Simulation summary

Within DFT (PBEsol), Ti10PdPt intermetallic (C2/m) (remark: doubtful: the cell and its end members may not have kept one structure) is found to have a formation energy referenced to the Cmmm phases of Ti5Pd and Ti5Pt of -2.105 meV/atom.